Computed values

formula & case & method & remark & sum of Ge atomic spin populations [electrons] & sum of In atomic spin populations [electrons] \\
\hline
diamond-cubic germanium & indium-vacancy complex ($\mathrm{In_{Ge}}$–$\mathrm{v_{Ge}}$), experimental lattice parameters, defect charge -2, spin state S = 1/2, approx. C2h & hybrid DFT (HSE06) & probably depends on the cell's size; sensitive to the k-mesh & 1.00 & 0.00 \\